DFT results

* Cd2HfTiO6 [R3]: PBEsol+DMFT largest long-lived d-shell local moment in the paramagnetic state 0.020 Bohr magnetons, largest instantaneous d-shell moment m_inst 1.165 Bohr magnetons
* Pt₃HgIn₂ [P4/mmm]: BEEF-vdW (remark: doubtful: it relaxed to a cell whose proportions differ from the given one's by over 8%) volume 19 Å³ per atom